Within DFT-PBEsol, a neutral niobium monovacancy (site 2 of 3) in Nb$_{10}$Si$_{7}$ [P$\bar{3}$1m, no. 162] (Nb-rich environment, 34 atoms per supercell) is found to have a defect formation enthalpy ΔH$_{f}$ of 2.55 eV.

Neutral antisite indium on the tin sublattice in Ni$_{8}$InSn$_{2}$ [Immm, no. 71] (33-atom simulation cell, with respect to the elemental phases) was studied in DFT (LDA) (remark: doubtful: it includes the strain energy of another functional's geometry), where its defect formation enthalpy ΔH$_{f}$ equals 0.52 eV.

A neutral Se vacancy (site 4 of 7) in Hf2Ta2SSe7 [P3m1] (36-atom cell, from the pure elements) was studied in HSE06+D3(BJ) (remark: doubtful: it includes the strain energy of another functional's geometry), where its defect formation enthalpy ΔH$_{f}$ equals 4.38 eV.

Within DFT-PBEsol, neutral antisite palladium on the iron sublattice (next to 2 Fe, 4 Ni, 4 Pd and 2 Pt) in Fe$_{3}$PtPd$_{2}$Ni$_{2}$ [Cm, no. 8] (32-atom simulation cell, with respect to the elemental phases) is found to have a defect formation enthalpy ΔH$_{f}$ of 0.00 eV.